{"formula": "Mg1 O6 Pt1 Sr3", "sg": "R-3c", "xc": "WC+SOC", "calculated energy gap [eV]": 2.49}
{"formula": "3C-SiC", "sg": "F-43m", "case": "+1% biaxial strain in the (001) plane", "xc": "B3LYP", "calculated energy gap [eV]": 2.90, "experiment": "unstrained SiC (β, sphalerite, F-43m): band gap = 2.3 eV (298 K)"}
{"formula": "Au1 Cl1 P1 Sb1", "sg": "P3m1", "xc": "r2SCAN+rVV10", "calculated energy gap [eV]": 0.00}
{"formula": "TaNbSe3Te", "sg": "P3m1", "xc": "rVV10", "calculated energy gap [eV]": 0.00}
{"formula": "C2 Na1 O6 Y1", "sg": "C2", "xc": "PBEsol", "calculated energy gap [eV]": 4.62}
{"formula": "Ag1 Hg1 O1", "sg": "F-43m", "xc": "RPBE", "calculated energy gap [eV]": 0.00}
{"formula": "ordered Hf0.5Zr0.5O2", "sg": "P-4m2", "case": "ε_[001] = -1%, uniaxial", "xc": "GW (G₀W₀@LDA)", "calculated energy gap [eV]": 6.01}
{"formula": "Sb2 Se1 Te2", "case": "isolated sheet, both in-plane lattice constants changed by +0.5%", "xc": "revPBE", "calculated energy gap [eV]": 0.75}
{"formula": "ordered Ga0.5Al0.5BN2", "sg": "Amm2", "case": "ε_[100] = +2%, uniaxial", "xc": "PBEsol", "calculated energy gap [eV]": 3.04}
{"formula": "ordered AlSe0.75S0.25", "sg": "P3m1", "xc": "PBE+D3(BJ)", "calculated energy gap [eV]": 1.24}
{"formula": "Al1 Br2 Pb2 Pd3", "sg": "Imm2", "case": "lattice parameters set to Pd3AlPb2I2 values", "xc": "optB88-vdW", "calculated energy gap [eV]": 0.00}
{"formula": "Cd2SeTe", "sg": "R-3m", "xc": "PW91", "calculated energy gap [eV]": 0.00}